DFT (PBEsol) run on palladium diantimonide in #15, -1.2% (001) biaxial strain finished: unit-cell parameter a = 7.173 Å, b-axis length = 6.688 Å, cell length c = 6.813 Å, density ρ = 7.966 g/cm^3, mean distance to the closest neighbouring atom = 2.582 Å, shortest Pd–neighbor distance in the first coordination shell = 2.582 Å; vs experiment: unstrained PdSb2 (pyrite, Pa-3): density 8.625 g/cm³ (298 K)
rev-vdW-DF2 run on CrTaS2Se2 in P3m1, -0.75% biaxial strain in the (0001) plane finished: unit-cell parameter a = 3.240 Å, cell length c = 12.39 Å, density ρ = 6.705 g/cm^3, mean distance to the closest neighbouring atom = 2.430 Å, shortest Cr–neighbor distance in the first coordination shell = 2.329 Å, longest Cr bond length in the first coordination shell = 2.451 Å
DFT (PBEsol) run on K2PNO6 in Pm finished: unit-cell parameter a = 4.542 Å, b-axis length = 5.628 Å, cell length c = 6.984 Å, density ρ = 2.121 g/cm^3, mean distance to the closest neighbouring atom = 1.632 Å, conventional unit cell angle β = 106.0 deg
DFT (PBE) run on CsRbCu2Hf2N4 in #121, +1.5% (001) biaxial strain finished: unit-cell parameter a = 5.434 Å, cell length c = 13.47 Å, density ρ = 6.334 g/cm^3, mean distance to the closest neighbouring atom = 2.303 Å, shortest Cu–neighbor distance in the first coordination shell = 2.094 Å, longest Cu bond length in the first coordination shell = 2.187 Å